TiSiC2 (space group P3m1) / PBE / formation energy: -0.2 eV/atom